Calculated properties

AcCrS3 [Pnma] | r2SCAN (remark: the magnetic order is undecided) | max. atomic moment 2.79 μB | spontaneous magnetization 0.00 T | ferromagnetic stabilization energy relative to the lowest competing magnetic order 0.0 meV per magnetic atom
trigonal Li<sub>2</sub>BaEuSb<sub>2</sub> [P-3m1, no. 164] | r2SCAN | max. atomic moment 6.91 μB | spontaneous magnetization 0.47 T | absolute value of the spin polarization at E<sub>F</sub> 100 % | ferromagnetic stabilization energy relative to the lowest competing magnetic order 2 meV per magnetic atom
triclinic chromic anhydride (CrO<sub>3</sub>) [P-1, no. 2] | r2SCAN+U+rVV10 | max. atomic moment 0.79 μB | spontaneous magnetization 0.00 T | ferromagnetic stabilization energy relative to the lowest competing magnetic order -14 meV per magnetic atom
triclinic Fe<sub>3</sub>VO<sub>6</sub> [P1, no. 1] | r2SCAN+U | max. atomic moment 4.01 μB | spontaneous magnetization 0.11 T | ferromagnetic stabilization energy relative to the lowest competing magnetic order -162 meV per magnetic atom
hexagonal Nb<sub>2</sub>Mn<sub>3</sub>Fe [P6<sub>3</sub>/mmc, no. 194] | r2SCAN | max. atomic moment 2.44 μB | spontaneous magnetization 0.00 T | absolute value of the spin polarization at E<sub>F</sub> 0.0 % | ferromagnetic stabilization energy relative to the lowest competing magnetic order -78.8 meV per magnetic atom
tetragonal Sr<sub>2</sub>MnO<sub>2</sub>Cl<sub>2</sub> [I4/mmm, no. 139] | r2SCAN | max. atomic moment 3.97 μB | spontaneous magnetization 0.00 T | ferromagnetic stabilization energy relative to the lowest competing magnetic order -84 meV per magnetic atom
cubic Nd<sub>2</sub>CuZn [Pm-3m, no. 221] | r2SCAN (remark: 4f moments left out; the magnetic order is undecided) | max. atomic moment 0.07 μB | spontaneous magnetization 0.04 T | absolute value of the spin polarization at E<sub>F</sub> 24 % | ferromagnetic stabilization energy relative to the lowest competing magnetic order 2 meV per magnetic atom
EuPO4 [I41/amd] | r2SCAN (remark: the magnetic order is undecided) | max. atomic moment 5.97 μB | spontaneous magnetization 0.92 T | ferromagnetic stabilization energy relative to the lowest competing magnetic order 1 meV per magnetic atom
tetragonal MnCrF<sub>4</sub> [I4/mcm, no. 140] | r2SCAN+rVV10 | max. atomic moment 4.37 μB | spontaneous magnetization 0.17 T | ferromagnetic stabilization energy relative to the lowest competing magnetic order -10 meV per magnetic atom
hexagonal V<sub>2</sub>OsN [P-6m2, no. 187] | r2SCAN | max. atomic moment 0.40 μB | spontaneous magnetization 0.00 T | absolute value of the spin polarization at E<sub>F</sub> 0.0 % | ferromagnetic stabilization energy relative to the lowest competing magnetic order -4.1 meV per magnetic atom
tetragonal ZnVF<sub>4</sub> [I4<sub>1</sub>md, no. 109] | r2SCAN | max. atomic moment 2.25 μB | spontaneous magnetization 0.00 T | ferromagnetic stabilization energy relative to the lowest competing magnetic order -2 meV per magnetic atom
orthorhombic Rb<sub>4</sub>LiFe<sub>2</sub>O<sub>8</sub> [Pmn2<sub>1</sub>, no. 31] | r2SCAN+U (remark: the magnetic order is undecided) | max. atomic moment 2.34 μB | spontaneous magnetization 0.22 T | ferromagnetic stabilization energy relative to the lowest competing magnetic order 0.0 meV per magnetic atom
cubic Cs<sub>2</sub>MnVBr<sub>6</sub> [Fm-3m, no. 225] | PBE | max. atomic moment 4.38 μB | spontaneous magnetization 0.00 T | ferromagnetic stabilization energy relative to the lowest competing magnetic order -1 meV per magnetic atom
triclinic AgPdF<sub>6</sub> [P-1, no. 2] | PBE | max. atomic moment 0.45 μB | spontaneous magnetization 0.10 T | ferromagnetic stabilization energy relative to the lowest competing magnetic order 3 meV per magnetic atom
hexagonal HgTiI<sub>3</sub> [P-6c2, no. 188] | r2SCAN+rVV10 | max. atomic moment 0.77 μB | spontaneous magnetization 0.00 T
tetragonal Ni<sub>2</sub>CrO<sub>5</sub> [I4<sub>1</sub>/amd, no. 141] | r2SCAN | max. atomic moment 1.45 μB | spontaneous magnetization 0.00 T | absolute value of the spin polarization at E<sub>F</sub> 0.0 % | ferromagnetic stabilization energy relative to the lowest competing magnetic order -88 meV per magnetic atom
tetragonal Cs<sub>5</sub>CoCl<sub>6</sub>F<sub>2</sub> [P4/mmm, no. 123] | r2SCAN | max. atomic moment 2.98 μB | spontaneous magnetization 0.00 T
monoclinic WCo<sub>2</sub>B<sub>3</sub> [P2<sub>1</sub>/m, no. 11] | r2SCAN (remark: the magnetic order is undecided) | max. atomic moment 0.58 μB | spontaneous magnetization 0.00 T | absolute value of the spin polarization at E<sub>F</sub> 0.0 % | ferromagnetic stabilization energy relative to the lowest competing magnetic order -2 meV per magnetic atom
orthorhombic Lu<sub>3</sub>Fe<sub>2</sub>Si<sub>3</sub> [Cmcm, no. 63] | r2SCAN | max. atomic moment 2.04 μB | spontaneous magnetization 0.00 T | absolute value of the spin polarization at E<sub>F</sub> 0.0 % | ferromagnetic stabilization energy relative to the lowest competing magnetic order -93 meV per magnetic atom
tetragonal MgV<sub>4</sub>O<sub>5</sub> [I4/mmm, no. 139] | r2SCAN | max. atomic moment 2.12 μB | spontaneous magnetization 0.00 T | ferromagnetic stabilization energy relative to the lowest competing magnetic order -380 meV per magnetic atom
monoclinic CaGdAlTiO<sub>6</sub> [Pc, no. 7] | r2SCAN+U (remark: the magnetic order is undecided) | max. atomic moment 6.86 μB | spontaneous magnetization 0.76 T | ferromagnetic stabilization energy relative to the lowest competing magnetic order 0.0 meV per magnetic atom
monoclinic Cr<sub>2</sub>O(PO<sub>4</sub>) [C2/c, no. 15] | r2SCAN+U | max. atomic moment 3.05 μB | spontaneous magnetization 0.00 T | ferromagnetic stabilization energy relative to the lowest competing magnetic order -96 meV per magnetic atom
orthorhombic Cs<sub>2</sub>RhO<sub>2</sub> [Immm, no. 71] | r2SCAN (remark: the magnetic order is undecided) | max. atomic moment 0.57 μB | spontaneous magnetization 0.11 T | absolute value of the spin polarization at E<sub>F</sub> 100 % | ferromagnetic stabilization energy relative to the lowest competing magnetic order 1 meV per magnetic atom
orthorhombic MnHfTiO<sub>5</sub> [Cmc2<sub>1</sub>, no. 36] | PBE | max. atomic moment 3.90 μB | spontaneous magnetization 0.00 T | ferromagnetic stabilization energy relative to the lowest competing magnetic order -30.3 meV per magnetic atom